Calculated properties

crystal; space group; functional; shear modulus μ [GPa]; Young's modulus of elasticity [GPa]
PdSnSe3; C2/m; r2SCAN+rVV10; 13; 33
tetragonal AgPN2; I-42d; r2SCAN meta-GGA; 89; 231
TiNi6Zn5; Cmmm; r2SCAN meta-GGA; 68; 181
monoclinic In8Sc7LaSe16; C2/m; r2SCAN meta-GGA; 24; 60
tetragonal InNb; I4/mmm; r2SCAN+rVV10; 39; 104
orthorhombic Ga5AgRh6; Cmmm; r2SCAN meta-GGA; 78; 207
Ta2V2C3; R-3m; r2SCAN meta-GGA; 139; 356
RbBaPS4; Pnma; r2SCAN meta-GGA; 9; 24